Simulation summary

With LAK on r²SCAN geometries, we obtain for an In atom (neighbours O at 2.08, 2.08, 2.09, 2.20 and 2.28 Å; nearest metal Zn at 3.09 Å; 4.31 Å from the defect) at an O vacancy holding one H (charge 0; as H on metal; the missing O was bonded to 2 In and 2 Zn; nearest metals In at 2.0 Å, Zn at 2.2 Å, Zn at 2.2 Å, In at 2.2 Å and Ga at 2.7 Å) in amorphous InGaZnO4 of low density (5.24 g/cm³) (remark: not checked against measurements; a learned potential made the glass; it may ionize in a larger cell; the isotropic part lacks core polarization; this form is never the stable one in HSE06) an isotropic ¹¹⁵In HFCC of 116 MHz, a ¹¹⁵In hyperfine coupling tensor principal component (smallest in magnitude) of 111 MHz, a second-strongest principal hyperfine coupling to the indium-115 nucleus of 112 MHz and a principal hyperfine parameter A_ii of ¹¹⁵In (largest in magnitude) of 124 MHz.